crystal & symmetry & case & method & result \\
\hline
PbSi$_5$C$_3$Ge$_3$ & #156 & uniaxially strained by +2.25% along [1$\bar{1}$00] & DFT (PBE) & DOS near E$_F$ (about ±0.4 eV) 0.099 states/eV per atom \\
NbV$_3$O$_8$ & #65 & - & DFT (PBE) & DOS near E$_F$ (about ±0.4 eV) 0.433 states/eV per atom; spin polarization ratio near the Fermi energy 87.75 %; highest spin moment of any atom 1.045 μB \\